- FeMoO4Cl (space group P4/nmm): r2SCAN+U energy offset ΔE to the next same-spin valence band 0.00 eV
- BeMnGa4Se8 (space group P-4): DFT-r2SCAN energy offset ΔE to the next same-spin valence band 0.00 eV
- triclinic C12H10CuN6O3 (space group P-1): r2SCAN+rVV10 energy offset ΔE to the next same-spin valence band 0.31 eV
- Ba2TiTaO6 (space group Immm): r2SCAN+U energy offset ΔE to the next same-spin valence band 2.68 eV
- tetragonal Rb2MoI2Cl4 (space group I4/mmm): r2SCAN+U+rVV10 energy offset ΔE to the next same-spin valence band 0.00 eV
- rhombohedral Na3Sc3NpSe8 (space group R-3m): r2SCAN+rVV10 energy offset ΔE to the next same-spin valence band 0.02 eV
- monoclinic LiBa2Fe2N3 (space group C2/c): DFT-r2SCAN energy offset ΔE to the next same-spin valence band 0.83 eV
- Sr3Cu2RhO9 (space group P-3m1): DFT-r2SCAN energy offset ΔE to the next same-spin valence band 0.01 eV
- TlCu2PdCl8 (space group P-1): r2SCAN+rVV10 energy offset ΔE to the next same-spin valence band 0.15 eV
- monoclinic Na3Sc2TiS6 (space group C2/m): DFT-r2SCAN energy offset ΔE to the next same-spin valence band 1.21 eV
- monoclinic Cs3LiFeO4 (space group Cc): r2SCAN+U energy offset ΔE to the next same-spin valence band 0.24 eV
- monoclinic RbEu2I5 (space group P21/c): r2SCAN+rVV10 energy offset ΔE to the next same-spin valence band 0.00 eV, absolute energy difference between the majority- and minority-spin VBMs 2.44 eV